{"compound": "YZnSn", "space_group": "P63/mmc", "method": "Meep, on r2SCAN", "wire-grid extinction ratio at 365 nm [dB]": 33.6, "wire-grid transmittance at 365 nm [%]": 65}
{"compound": "type-I clathrate Ba4Cu3Si20", "method": "Meep, on r2SCAN", "wire-grid extinction ratio at 365 nm [dB]": 46.6, "wire-grid transmittance at 365 nm [%]": 61}
{"compound": "TiCoBi", "space_group": "F-43m", "system": "gap: HSE06, wavelength: 365, period: 100, width: 30, height: 150", "method": "an index that was given by hand", "remark": "with an index that was given by hand", "wire-grid extinction ratio at 365 nm [dB]": 58.9, "wire-grid transmittance at 365 nm [%]": 59, "film's refractive index n at 365 nm": 3.93, "film's extinction coefficient k at 365 nm": 2.54}
{"compound": "Cu2CdO4", "space_group": "I41/a", "method": "Meep, on r2SCAN+U with the gap of HSE06", "wire-grid extinction ratio at 365 nm [dB]": 28.0, "wire-grid transmittance at 365 nm [%]": 64}